formula	system	functional	remark	result
reaction Rh(acac)(CO)2* → Rh(CH3C(O)CHC(CH2)O)(CO)2* + H* on Rh(111) precovered with 5.1 O per nm²	1.57 nm² cell, acac: acetylacetonate	r2SCAN+rVV10//rev-vdW-DF2	the same calculation in rev-vdW-DF2 missed its lab check on clean surfaces' barriers; the slab's lower magnetic state isn't used	activation energy from the adsorbed reactant 0.37 eV; transition-state energy relative to the gas-phase reactant -2.84 eV; change in transition-state energy from the clean surface, with both energies relative to the gas 0.78 eV
the reaction SiBr2Cl* → SiBrCl* + Br* on Si-terminated NbSi2(10-12)	-	rev-vdW-DF2	this method missed its lab check	activation energy from the adsorbed reactant 0.16 eV
Al–F bond cleavage in adsorbed Al(CH3CH(CH2)CH3)F to give adsorbed Al(CH3CH(CH2)CH3) and F on Al/Ni-terminated NiAl(110)	-	rev-vdW-DF2	this method missed its lab check; the top lies below the separated reactants or products	activation energy from the adsorbed reactant 0.70 eV
dissociation of adsorbed MoOCl3 into adsorbed MoCl3 and O on Mo(321)	-	r2SCAN+rVV10//rev-vdW-DF2	the same calculation in rev-vdW-DF2 missed its lab check; it probably has a faster way to split; a reactant or product has no intact minimum; further bonds break past the saddle	activation energy from the adsorbed reactant 0.54 eV; transition-state energy relative to the gas-phase reactant -6.42 eV
reaction TiCpCl3* → Ti(cyclo[CCHCHCHCH])Cl3* + H* on Si-terminated C54-TiSi2(111) precovered with 8.8 Cl per nm²	1.36 nm² cell	r2SCAN+rVV10//rev-vdW-DF2	the same calculation in rev-vdW-DF2 missed its lab check on clean surfaces' barriers; the surface itself rearranges; the layer rearranges into a lower form than its reference; the barrier may be too high, as the path starts above the reactants' lowest state; counts from the reactant's rearranged layer; the top may be too high, as its layer is in a higher form than the reactant's; the search may have missed a lower arrangement of the layer; may include a further rebuilding of the surface	activation energy from the adsorbed reactant 2.76 eV
the reaction CH3N* → CH2N* + H* on Al-terminated RuAl(100)	-	optB88-vdW//rev-vdW-DF2	the same calculation in rev-vdW-DF2 missed its lab check	activation energy from the adsorbed reactant 0.51 eV
conversion of surface-bound SiCl3N(C(CH3)(NCH(CH3)2))(CH(CH3)2) to surface-bound SiCl2N(C(CH3)(NCH(CH3)2))(CH(CH3)2) plus one chlorine adatom on the cobalt/silicon-terminated (100) face of CoSi	-	r2SCAN+rVV10//rev-vdW-DF2	the same calculation in rev-vdW-DF2 missed its lab check; a lower, chelated state may have been missed; the slab's lower magnetic state isn't used	activation energy from the adsorbed reactant 0.59 eV
SiI3OH* → SiI3* + OH* on Si-terminated Mo3Si(110)	-	RPBE//rev-vdW-DF2	DFT didn't follow the whole path	activation energy from the adsorbed reactant 1.35 eV; transition-state energy relative to the gas-phase reactant 0.60 eV